First-principles data

* trigonal AsSeCl (P3m1, #156), two-dimensional structure, 1L: rSCAN (remark: doubtful: it includes the strain energy of another functional's geometry) energy of formation -0.4 eV per atom
* orthorhombic scandium copper oxide Sc₃CuO (Cmcm, #63), (110) slab, slab thickness = 12.5 Å: HSE06 work function 3.1 eV
* tetragonal Ti₂Bi intermetallic (I4/mmm, #139), (100) slab, slab thickness = 10.2 Å: PBEsol surface energy 1.5 J/m²
* monoclinic hafnium zirconium niobium nitride Hf₂Zr₂NbN₅ (C2, #5): HSE06 density of states within about 0.4 eV of the Fermi level 0.296 states/eV per atom
* trigonal strontium cadmium oxide Sr₂CdO₃ (P3̄m1, #164): MACE-MPA-0 (machine-learned potential) volume 16 Å³ per atom
* NbPt2 (Immm), (110) surface, 11.4 Å film: PBEsol work function 5.0 eV
* tetragonal Sc₂ZnGa intermetallic (P4/mmm, #123), Si dopant on a Ga site, substitution level 1/8: LDA density of states within about 0.4 eV of the Fermi level 0.660 states/eV per atom
* MnFeAl (P4/nmm): PBEsol lattice constant a 2.798 Å, lattice constant c 8.731 Å, density 6.693 g/cm³, mean distance to the nearest neighbour 2.394 Å, shortest distance between two atoms 2.331 Å
* Hf5Ti3Ru2 (P1): WC (remark: doubtful: it includes the strain energy of another functional's geometry) energy of formation -0.3 eV per atom
* MgCd2S3 (Cmc21), (010) surface, 7.1 Å film: HSE06 calculated band gap 3.1 eV
* cubic Nb₃Cr intermetallic (Fm3̄m, #225), (110) slab, slab thickness = 4.5 Å: LDA (remark: doubtful: it includes the strain energy of another functional's geometry) surface energy 2.5 J/m²
* tetragonal copper gallium telluride CuGa₂Te₄ (I4̄2m, #121), (101) slab, slab thickness = 15.5 Å: vdW-DF-cx density of states within about 0.2 eV of the Fermi level 0.572 states/eV per atom
* D0c Pt₃Al, Sb dopant on an Al site, substitution level 1/8: LDA (remark: doubtful: it includes the strain energy of another functional's geometry) substitution energy 2.0 eV
* zircon-type PrCrO₄, (100) slab, slab thickness = 7.2 Å: r2SCAN density of states within about 0.2 eV of the Fermi level 0.275 states/eV per atom, spin polarisation near the Fermi level 100 %, largest spin moment on one atom 1.788 μB
* SrCuZn3 (Cmcm), (100) surface, 9.0 Å film: HSEsol (remark: doubtful: it includes the strain energy of another functional's geometry) surface energy 0.9 J/m²
* tetragonal Au₅AgZn₄ intermetallic (P4/mmm, #123), (110) slab, slab thickness = 8.6 Å: r2SCAN density of states within about 0.2 eV of the Fermi level 0.276 states/eV per atom
* monoclinic Pb₅STe₄ (C2/m, #12), (100) slab, slab thickness = 12.9 Å: r2SCAN ionization potential 5.1 eV
* tetragonal Y₂PtIn intermetallic (P4/mmm, #123), (110) slab, slab thickness = 5.0 Å: optB88-vdW calculated band gap 0.0 eV
* IrSiTe (P21/c), (001) surface, 5.8 Å film: r2SCAN mean distance to the nearest neighbour 2.396 Å, distance between the film's outermost nuclei 4.210 Å, shortest distance between two atoms 2.256 Å
* monoclinic tungsten molybdenum oxide WMoO₆ (Pm, #6), two-dimensional structure, 2-layer-thick film: HSE06 calculated smallest direct gap 2.986 eV
* half-Heusler MgPdSb (F4̄3m, #216), Sn dopant on a Sb site, doped with 12.5% tin: r2SCAN density of states within about 0.4 eV of the Fermi level 0.360 states/eV per atom
* tetragonal francium indium oxide FrInO₂ (I4̄2d, #122), (110) slab, slab thickness = 20.2 Å: PET-MAD-S 1.6 (machine-learned potential) surface energy 0.7 J/m²
* triclinic Co₃RhAs₄P₄ (P1, #1): WC (remark: doubtful: it includes the strain energy of another functional's geometry) energy of formation -0.5 eV per atom
* rhombohedral calcium platinum silicide Ca₂PtSi (R3m, #160), Ir dopant on a Pt site, substitution level 1/7: LDA density of states within about 0.4 eV of the Fermi level 0.679 states/eV per atom
* UNI, neutral N vacancy in a sheet, 24-site supercell: PBEsol height between the outermost atoms 6.155 Å, mean outward shift of the defect site's first shell of neighbours 0.078 Å, largest shift of a host atom 0.096 Å
* trigonal strontium yttrium sulfide Sr₂YS₃ (P3̄m1, #164): PBEsol bulk modulus 68 GPa
* BaMg2Bi2 (I4/mmm), neutral Mg vacancy, 45-atom cell: HSE06 calculated widest gap near the Fermi level 0.403 eV
* NiPt intermetallic, slab model of the (001) surface, thickness ~8 Å, Co replacing the outermost Ni atoms: PBEsol work function 5.4 eV
* tetragonal silver telluride Ag₃Te₂ (P4̄2₁m, #113), (001) slab, slab thickness = 5.1 Å: BLYP work function 4.8 eV
* iron nitride Fe₈N, slab model of the (101) surface, thickness ~8 Å, Al replacing the outermost Fe atoms: PBEsol net moment 1.7 μB per atom
* Cs2MnF5 (P4/mmm), Cd substituting for Mn, 1 in 4: PBEsol+DMFT (remark: not the ground state) largest lasting moment of a d shell in the paramagnet 3.900 μB, largest instantaneous moment of a d shell 3.960 μB
* hafnium platinum sulfide Hf₃PtS₈, neutral Pt on the Hf site (site 1 of 2) in a sheet, 36-atom cell, μ_i = μ_i(pure element): r2SCAN+SOC (remark: doubtful: it includes the strain energy of another functional's geometry) defect formation energy 4.2 eV